{"formula": "the gas-phase dissociative electron attachment e⁻ + nBuNH2 → nBu⁻ + NH2", "case": "parent molecule: butylamine", "xc": "PBE0-D3(BJ)//ωB97X-D3(BJ)", "remark": "not checked against measurements", "0 K thermochemical threshold energy [eV]": 3.67}
{"formula": "the gas-phase ion-pair formation e⁻ + W(O)Me → WO⁺ + CH3⁻ + e⁻", "xc": "ωB97M-V//ωB97X-D3(BJ)", "remark": "not checked against measurements", "0 K thermochemical threshold energy [eV]": 10.68}
{"formula": "gas-phase ion-pair formation e⁻ + SbCl2(OMe) → SbCl2⁻ + OCH3⁺ (rearranged) + e⁻", "xc": "r2SCAN-D4//ωB97X-D3(BJ)", "remark": "not checked against measurements; a ground state's spin is unsure", "0 K thermochemical threshold energy [eV]": 8.63}
{"formula": "the gas-phase dissociative electron attachment e⁻ + Mo(CO)5(CNMe) → Mo(CO)5 + CNMe⁻ (as loosely held pieces)", "case": "CNMe: methyl isocyanide", "xc": "B2GP-PLYP-D3(BJ)//ωB97X-D3(BJ)", "remark": "not checked against measurements", "0 K thermochemical threshold energy [eV]": 2.18}
{"formula": "the gas-phase dissociative electron attachment e⁻ + YCl3(AsH3) → YCl3⁻ + AsH3", "xc": "r2SCAN-D4//ωB97X-D3(BJ)", "remark": "not checked against measurements", "0 K thermochemical threshold energy [eV]": -0.88}
{"formula": "gas-phase dissociative electron attachment e⁻ + Pd(allyl)(OH) → Pd(OH)⁻ + allyl", "xc": "B2GP-PLYP-D3(BJ)//ωB97X-D3(BJ)", "remark": "not checked against measurements", "0 K thermochemical threshold energy [eV]": 1.54}
{"formula": "electron-impact cracking of Fe(CO)4(NH3) gas to Fe(CO)3(NH3)⁺ + CO + 2e⁻", "xc": "B2GP-PLYP-D3(BJ)//ωB97X-D3(BJ)", "remark": "not checked against measurements; the double hybrid and the other functionals disagree; a ground state's spin is unsure", "0 K thermochemical threshold energy [eV]": 9.39}
{"formula": "gas-phase dissociative electron attachment e⁻ + InMe2(nBu) → InMe(nBu)⁻ + CH3", "xc": "PBE0-D3(BJ)//ωB97X-D3(BJ)", "remark": "not checked against measurements", "0 K thermochemical threshold energy [eV]": 1.43}
{"formula": "reaction ZrFCl(g) + e⁻ → ZrF(g) + Cl⁻(g)", "xc": "r2SCAN-D4//ωB97X-D3(BJ)", "remark": "not checked against measurements; a ground state's spin is unsure", "0 K thermochemical threshold energy [eV]": 1.78}
{"formula": "gas-phase ion-pair formation e⁻ + ZnEt(SiMe3) → Zn(SiMe3)⁺ + C2H5⁻ + e⁻", "xc": "r2SCAN-D4//ωB97X-D3(BJ)", "remark": "not checked against measurements", "0 K thermochemical threshold energy [eV]": 8.95}
{"formula": "the gas-phase dissociative electron attachment e⁻ + GaH2(NEt2) → GaH2⁻ + NEt2", "xc": "ωB97M-V//ωB97X-D3(BJ)", "remark": "not checked against measurements", "0 K thermochemical threshold energy [eV]": 2.17}
{"formula": "the gas-phase dissociative ionization e⁻ + SiCl3(OtBu) → SiCl3⁺ + OtBu + 2 e⁻", "xc": "r2SCAN-D4//ωB97X-D3(BJ)", "remark": "not checked against measurements", "0 K thermochemical threshold energy [eV]": 12.72}